{"compound": "CdTl2Sb", "space_group": "P4/nmm", "method": "r2SCAN meta-GGA", "formation energy [eV atom⁻¹]": 0.0}